Calculations on gaseous GeOF (name: fluorooxogermanium) with ωB97M-V without VV10//ωB97X-D3(BJ) (remark: not checked against measurements) yield an isotropic static electronic polarizability of 5.68 Å³.
With ωB97M-V without VV10//ωB97X-D3(BJ), we obtain for gaseous RhO(OH)2 (name: dihydroxooxorhodium) (remark: not checked against measurements) an isotropic static electronic polarizability of 7.33 Å³.
Calculations on gaseous FeCl2(CO)4 (name: tetracarbonyldichloroiron) with ωB97M-V without VV10//ωB97X-D3(BJ) (remark: not checked against measurements) yield an isotropic static electronic polarizability of 16.5 Å³.
With ωB97M-V without VV10//ωB97X-D3(BJ), we obtain for gaseous Co(OH)2 (name: dihydroxocobalt) (remark: not checked against measurements) an isotropic static electronic polarizability of 5.40 Å³.